Simulation summary

PtTe [R-3m], Mg substituting for Pt, 3.85% Mg by r2SCAN+rVV10 (remark: doubtful: the k-mesh, or the interpolation on it, may be too coarse) -> density of states within about 0.4 eV of the Fermi level 0.441 states/eV per atom
Cu3MoSe4 [P-43m], neutral antisite Se on the Mo sublattice, cell size N_atoms = 32 by r²SCAN -> density of states within about 0.4 eV of the Fermi level 0.627 states/eV per atom
ordered InAs0.4Sb0.6 [C2/m], neutral vacant In site (site 3 of 3), cell size N_atoms = 30 by optPBE-vdW -> density of states within about 0.4 eV of the Fermi level 0.473 states/eV per atom
MgScPd4Ga2 [R-3m], neutral Sc-on-Pd antisite (next to 4 Ga, 3 Mg and 1 Sc), 32-atom cell by GGA-PBEsol -> density of states within about 0.4 eV of the Fermi level 0.488 states/eV per atom
Ti2Rh9Zn [P4/mmm] by r²SCAN -> density of states within about 0.4 eV of the Fermi level 0.855 states/eV per atom
Sc5Si3 [P63/mcm], Lu atom occupying a Sc lattice site (15-fold site), on 1 of 30 sublattice sites by HSE -> density of states within about 0.4 eV of the Fermi level 0.429 states/eV per atom
YCaB2O6 [R-3], C atom occupying a B lattice site, on 1 of 8 sublattice sites by r²SCAN -> density of states within about 0.4 eV of the Fermi level 0.458 states/eV per atom
WTa2Zr2C5 [C2/m], neutral vacant Zr site, cell size N_atoms = 30 by HSE -> density of states within about 0.4 eV of the Fermi level 0.236 states/eV per atom
half-Heusler RuHfSb, neutral antisite Sb on the Ru sublattice, cell size N_atoms = 24 by DFT-LDA -> density of states within about 0.4 eV of the Fermi level 0.464 states/eV per atom
Mo8W [I4/mmm] by BEEF-vdW -> density of states within about 0.4 eV of the Fermi level 0.645 states/eV per atom
Ti6GaSn2 [P31m], neutral Ga-on-Sn antisite, 27-atom cell by SCAN+rVV10 -> density of states within about 0.4 eV of the Fermi level 0.925 states/eV per atom
RhNb [P4/mmm], Na atom occupying a Rh lattice site, on 1 of 16 sublattice sites by HSE -> density of states within about 0.4 eV of the Fermi level 0.627 states/eV per atom